{"formula": "slab model of the orthorhombic Pca21 HfO2 (101) surface (free-standing, 8 cation layers)", "case": "polar along c, each face carrying 3 NH in place of 3 O per 36 Å²", "xc": "one-shot HSE06 on r2SCAN+rVV10 orbitals and geometries", "remark": "not checked against measurements; includes the effect of the field from its faces' net charge; it may have no barrier to the lower form; only metastable", "excess energy per surface area (mean of both faces, relative to the crystal and free NH3 and H2O at 0 K) [J/m²]": 3.020, "energy relative to the bulk monoclinic (P21/c) phase and free NH3 and H2O at 0 K [meV per cation]": 929.5, "energy change from the bare film (per O replaced by NH, taking up NH3 and giving off H2O, negative if favorable) [eV]": 0.825}
{"formula": "non-crystalline In–Ga–Zn oxide with [In]:[Ga]:[Zn] = 2:1:1", "case": "O atom (of a hydroxyl; neighbours In at 2.13 Å (which has 5 O), In at 2.13 Å (6 O), In at 2.53 Å (3 O); H at 1.005 Å; 1.0 Å from the defect) at interstitial H (charge -1; as a hydroxyl; nearest metals In at 2.6 Å, In at 2.6 Å, Ga at 2.6 Å, In at 3.0 Å and In at 3.1 Å)", "xc": "LAK on r2SCAN geometries", "remark": "such values missed their lab check; a learned potential made the glass; it may ionize in a larger cell; metals trap two of the electrons, and in HSE06 such forms are almost never as stable as charge +1; includes a lasting rearrangement of the glass", "quadrupole coupling C_Q of ¹⁷O [MHz]": -4.23, "field-gradient asymmetry η": 0.40}
{"formula": "β-Si3N4(0001) (6.0 NH2/nm², 6.0 NH/nm²)", "case": "surface N atom (bonded to H and Si, and to Si of the adsorbate; donating an H bond to N; level with the adsorbate-free surface's top heavy atom) beside the adsorbed product of the step N-H* + SiH2Cl2 → N-SiH2Cl* + HCl, surface concentration Γ = 0.67 nm⁻²", "xc": "HSE06 ΔSCF on r2SCAN+rVV10 geometries", "remark": "its lab check passed, but had no case like this; the product may have lower forms", "core-level N 1s binding energy (from the vacuum level of the adsorbate-free surface, calibrated to one measured line) [eV]": 401.67, "core-level N 1s binding-energy shift (relative to the substrate's own line) [eV]": 1.23}
{"formula": "gaseous GeH2(C2H4)", "xc": "PBE0-D3(BJ)", "Ge-H distance (centre to ligand) [Å]": 1.561, "shortest Ge-C distance (centre to ligand) [Å]": 2.136, "longest Ge-C distance (centre to ligand) [Å]": 2.377, "intrinsic atomic orbital charge on the central Ge [e]": 0.14, "Bader charge on the central Ge [e]": 0.81}
{"formula": "polar orthorhombic (Pca21) HfO2 with Sr on 3.12% of the cation sites and compensating vacancies on 1.56% of the O sites", "case": "(111) film at 0% biaxial strain, one quasi-random Hf31SrO63 cell, uniform polarization reversal with the polar and spacer layers swapping roles", "xc": "DFT (r2SCAN)", "remark": "not checked against measurements", "energy of the reversed state relative to the start, with the dopants left in place [meV per formula unit]": 20.5, "spontaneous polarization (half the charge switched along c) [μC/cm²]": 47.8}
{"formula": "gas-phase dissociative ionization e⁻ + MeN=CH2 → CH3NCH + H⁺ + 2 e⁻", "case": "parent molecule: N-methylmethanimine", "xc": "r2SCAN-D4//ωB97X-D3(BJ)", "thermochemical threshold energy at 0 K [eV]": 17.54}
{"formula": "gaseous Si(vinyl)F", "case": "name: fluoro(vinyl)silicon", "xc": "ωB97X-D3(BJ)", "Si-C distance (center to ligand) [Å]": 1.869, "Si-F distance [Å]": 1.624, "C-Si-F angle [degrees]": 100}
{"formula": "gaseous B(NH2)", "case": "name: amidoboron", "xc": "PBE0-D3(BJ)//ωB97X-D3(BJ)", "remark": "not checked against measurements", "adiabatic ionization energy [eV]": 8.78}
{"formula": "gas-phase reaction RhCp(C2Me2)(CO) → RhCp(CO) + butyne", "case": "C2Me2: 2-butyne, butyne: 2-butyne", "xc": "a collision-limit estimate on PBE0-D3(BJ)", "remark": "not checked against measurements; a ground state's spin is unsure", "log10 of an upper bound on the high-pressure rate constant in s⁻¹ (200 °C)": -2.1, "log10 of an upper bound on the high-pressure rate constant in s⁻¹ (300 °C)": 1.5, "log10 of an upper bound on the high-pressure rate constant in s⁻¹ (400 °C)": 4.1}
{"formula": "anatase polymorph of TiO2 with 2 O-site vacancies and substitution of 2 Ti by Zn per 8 formula units", "case": "minimum-energy configuration among those examined, at zero applied stress", "xc": "r2SCAN+rVV10", "remark": "this method missed its lab check; the rutile cell is probably only metastable; the anatase cell is probably only metastable; the anatase cell is partly reconstructed; these methods wrongly put other TiO2 phases below rutile", "energy relative to the rutile phase [meV per formula unit]": -153.5}
{"formula": "amorphous In-Ga-Zn oxide (In:Ga:Zn = 4:2:3)", "case": "O atom (bonded to 1 In, 1 Ga and 1 Zn; 3.76 Å from the defect) at an O vacancy holding two H (charge +2; as one H on metal and a hydroxyl; the missing O was bonded to 4 In; nearest metals In at 2.1 Å, In at 2.3 Å, In at 2.6 Å, In at 2.6 Å and In at 3.3 Å)", "xc": "DFT (r2SCAN)", "remark": "such values missed their lab check; a learned potential made the glass; the sign means little, as η is near 1", "quadrupole coupling C_Q of ¹⁷O [MHz]": 4.26, "field-gradient asymmetry η": 0.91}
{"formula": "gas-phase dissociative ionization e⁻ + StBu → tBu⁺ + S + 2 e⁻", "case": "parent molecule: tert-butanethiyl radical", "xc": "r2SCAN-D4//ωB97X-D3(BJ)", "remark": "not checked against measurements", "thermochemical threshold energy at 0 K [eV]": 9.59}
{"formula": "the gas-phase reaction iPr-dad → CH3CH(CH3)NCHCHN + CH3CHCH3", "case": "iPr-dad: 1,4-diisopropyl-1,4-diazabutadiene", "xc": "r2SCAN+rVV10//PBE0-D3(BJ)", "remark": "not checked against measurements", "reaction enthalpy at 298 K [kJ/mol]": 288.9}
{"formula": "reaction in which H2O2 in water oxidizes the gallium–arsenic bond of the GaAs model cluster Ga(OH)2(H2O)-AsH2", "case": "etchant conc. 1 M, multistep oxidation, 0 extra explicit H2O", "xc": "ωB97M-V/SMD//B3LYP-D4", "remark": "this method missed its lab check; includes the metal's uptake of water; the metal may hold too few waters", "electronic energy of the reactant complex relative to the separated reactants [kJ/mol]": -44.3, "electronic energy of the first transition state relative to the separated reactants (Ga-O forms, Ga-O breaks and H transfer) [kJ/mol]": 20.3, "electronic energy of the intermediate relative to the separated reactants (with the bond whole and a new group other than water on the metal) [kJ/mol]": -37.5, "electronic energy of the product complex relative to the separated reactants [kJ/mol]": -354.6}
{"formula": "InGaZnO4 (IGZO)", "sg": "No. 10", "case": "Os_Ga, Ga and Zn ordered in rows, charge +3, spin 1, about Cs symmetry, nucleus: Os with 5 O at 1.76 to 2.06 Å, part of the defect and with the most spin", "xc": "PBEsol on HSE06 geometries", "net spin on the atom (in its Voronoi cell) [electrons]": 1.082}
{"formula": "clean TiN(100)", "case": "tricarbonyl(1,3-cyclohexadiene)ruthenium adsorbed on a full inhibitor layer of acetylacetone (enol) (bound by Hacac → C5H7O2* + ½ H2; 3.4 per nm²), less one molecule per cell,, supercell area of 1.78 nm²", "xc": "rev-vdW-DF2//r2SCAN+rVV10", "remark": "not checked against measurements; its electronic state is in doubt", "molecular adsorption energy (negative if bound) [eV]": -0.37}